First-principles data

| formula | symmetry | system | method | theoretical smallest valence-to-conduction band gap at the same k-point [eV] |
|---|---|---|---|---|
| SnGe4Se3Te2 | I4mm | +2% biaxial strain in the (110) plane, other dimensions held | DFT (r2SCAN) | 0.552 |
| rhombohedral BaTl2Se2O8 | R-3m | - | hybrid DFT (HSE06) | 5.684 |
| triclinic CF5NS2 | P-1 | P = 6 GPa | PBEsol+D3 | 2.428 |
| monoclinic CsAg2AuS2 | C2/c | fixed RbAg2AuS2 cell | hybrid DFT (HSE06) | 2.679 |